DFT results

| Crystal | Symmetry | Method | Remark | Alloy formation enthalpy from the C2/m parent compounds Sc3Au2Zn4 and Sc3Au2Al4 [meV/atom] |
|---|---|---|---|---|
| Sc3Au2Al3Zn | No. 8 | r2SCAN-L | doubtful: it includes the strain energy of another functional's geometry | -0.527 |